First-principles data

La2Ni4GeP3 (P-4m2), Si substituting for Ge, 1 in 4 by MS1 -> substitution energy 0.00 eV
Mg2La3Al7 (R-3m), In substituting for Al (7-fold site), 1 in 28 by HSE -> substitution energy 0.02 eV
MoW2Nb (#216), point defect Re_W (next to 4 Mo and 4 W), 1 in 16 by HSE -> substitution energy -0.40 eV
WMoS2Te2 (P21/m), Sb substituting for Mo, 1 in 4 by HSE06+D3(BJ) -> substitution energy 3.93 eV
AlGa7Sb8 (#8), point defect Sn_Ga (site 5 of 7), 1 in 21 by HSE (remark: doubtful: it includes the strain energy of another functional's geometry) -> substitution energy 1.30 eV
WTaSSe3 (#164), point defect P_Se (site 2 of 3), 1 in 18 by r²SCAN (remark: doubtful: it includes the strain energy of another functional's geometry) -> substitution energy 1.41 eV
D019 InTi3, point defect W_Ti, 1 in 18 by r²SCAN -> substitution energy 0.59 eV
Cu2LaSb2 (#67), point defect As_Sb (5-fold site), 1 in 12 by HSE (remark: doubtful: it includes the strain energy of another functional's geometry) -> substitution energy -0.24 eV
2H-BaNiO3 (P63/mmc), Re substituting for Ni, 1 in 6 by HSE (remark: doubtful: it includes the strain energy of another functional's geometry) -> substitution energy -2.95 eV
Pt3RuY4 (#123), point defect Hf_Y (14-fold site), 1 in 16 by rMS-RPBEl (remark: doubtful: it includes the strain energy of another functional's geometry) -> substitution energy -0.31 eV
SnPtS3Se (C2/m), Bi substituting for Pt, 1 in 8 by HSE -> substitution energy 1.65 eV
InMg3 (#194), point defect Ge_In, 1 in 12 by MACE-MPA-0 (machine-learned potential) -> substitution energy 0.07 eV